Simulation summary

| compound | symmetry | system | method | E_vac − EF [eV] |
|---|---|---|---|---|
| (110) NiPtFe2 surface | Pmmm | 4.2 Å thick | optB88-vdW | 4.8 |
| (010) NbWO4 surface | Cmmm | 3.5 Å thick | optB88-vdW | 5.2 |
| ScCoTe | F-43m | (110) surface, 6.4 Å film | DFT-PBEsol | 3.6 |
| (10-10) MoVC2 surface | R-3m | 3.5 Å thick | DFT-PBEsol | 4.3 |